DFT results

Crystal; Space group; Case; Method; Remark; Result
low-k OSG Si-O scission by HF with H₃PO₄ (aqueous, cluster model Si(OSiH₃)₂(CH₃)-OSiH₃); -; associative route in 1 M pre-associated etchant with 3 extra explicit solvent waters; r2SCAN-D4/SMD//B3LYP-D4; "this method missed its lab check; the change with temperature is unreliable"; "log10(k_Eyring/s⁻¹) per bond at 80 °C with 1 mol/L pre-associated etchant 0.3; log10(k_Eyring/s⁻¹) per bond at 160 °C with 1 mol/L pre-associated etchant 0.7"
β-Si₃N₄(0001) slab capped with 6.0 NH₂/nm² and 6.0 NH/nm²; -; etch step (*N)2(*NH)SiF + PF5(g) → (*N)2SiF2···*NH(PF4) (PF5 adding across the Si-N back bond (to *NH)), 1.50 nm² slab model; HSE06-D3(BJ)//r2SCAN+rVV10; "r2SCAN+rVV10 missed its lab check on barriers; a higher saddle may lie on the way; other bonds change too; the saddle covers only a later part of the step; the saddle covers only part of the step"; backward activation energy Ea,b 0.16 eV
iridium monosilicide (IrSi); Pnma; random vacancies on the Si sublattice, mean over directions with stationary atoms, defect-to-lattice-site ratio 6.0:100, or 12% of the silicon positions; r2SCAN + Kubo-Greenwood on PBEsol geometries; "not checked against measurements; part may come from the host's own distortion; a cell changed shape, which a film might not allow"; "ρ_res 217 μΩ-cm; ratio of residual resistivity ρ0 to defect content 36 μΩ cm per % of sites"
an interstitial O2 molecule in amorphous In-Zn oxide (In:Zn = 1:3); -; at a site beside a void where it rests at charge 0 as a triplet O2 molecule, with O bonded to no metal, and O bonded to Zn at 2.47 Å; r2SCAN; "a learned potential made the glass; not checked against measurements, and a related check on crystals missed; one site in one model"; acceptor level (-1/0) below Ec 0.18 eV
clean Pt(111) surface after uptake of 3.7 O atoms/nm²; -; reaction 1/2 O2(g) → O(surface), A = 0.80 nm² per surface cell; r2SCAN+rVV10; "this method missed its lab check; r2SCAN+rVV10's magnetism here may be an artefact"; "ΔEr averaged over coverage from 0 to this value -1.35 eV; average reaction energy from 1.2 per nm² to this coverage -1.35 eV"
aqueous ligand substitution [B(OH)₄]⁻ + C₂H₅NO₂ → [B(C₂H₄NO₂)(OH)₃]⁻ + H₂O; -; ligand, in any protonation state: glycinate; PBE0-D3(BJ)/SMD//B3LYP-D4 with no outer waters; not checked against measurements, and ωB97M-V/SMD's mean absolute error on binding constants is 8.1 log units; logarithmic equilibrium constant log K at 25 °C 0.8
bare TiN(100); -; hexafluoroacetylacetone (enol) adsorbed, 1.16 nm² cell; RPBE//r2SCAN+rVV10; not checked against measurements; adsorption energy of the intact molecule, negative when bound -0.98 eV
Co adatom on free-standing 1T-phase PtSe₂ monolayer with a single Pt monovacancy; -; in its adsorbed configuration, reached from the upper face; r2SCAN+rVV10; -; "electrons lost by Co according to Bader charge analysis 0.56 e; closest Co–Se distance 2.36 Å"
gas-phase dissociative electron attachment e⁻ + HfCl3(OPh) → HfCl3 + OPh⁻; -; -; PBE0-D3(BJ)//ωB97X-D3(BJ); not checked against measurements; thermodynamic threshold (T = 0 K) 2.32 eV
gas-phase ion-pair formation e⁻ + Sb2 → Sb⁺ + Sb⁻ + e⁻; -; parent molecule: diantimony; B2GP-PLYP-D3(BJ)//ωB97X-D3(BJ); "not checked against measurements; an atom's spin-orbit lowering may be too small"; thermodynamic threshold (T = 0 K) 10.59 eV
the reaction HI* + O* → OH* + I* on Si-terminated tetragonal WSi2(112); -; -; r2SCAN+rVV10//rev-vdW-DF2; "not checked against measurements; the surface itself rearranges"; ΔrE for separately adsorbed species -1.86 eV
Si(100)-(2×1) surface with one OH and one H per dimer and all OH groups aligned on one side of the row; -; "reaction O-H* + MoO2Cl2 → O-MoO2Cl* + HCl at a full inhibitor layer of (dimethylamino)trimethylsilane (bound by SiMe3(NMe2) + H* → SiC3H9* + C2H7N; 3.4 per nm²), less one molecule per cell,, 1.18 nm² surface unit cell, gas-phase pressure of 10 Pa"; transition-state theory on r2SCAN+rVV10; "not checked against measurements; an unconfirmed saddle; with estimated vibrations"; "Arrhenius activation energy for reaction from the adsorbed state (400 °C) 0.90 eV; base-10 logarithm of the Arrhenius A factor for reaction from the adsorbed precursor state in s⁻¹ at 400 °C 13.2; common logarithm of the forward reaction rate coefficient (per second, from the adsorbed state) at 400 °C 6.5; log10 of the probability of reaction per gas-surface collision at 400 °C -5.5"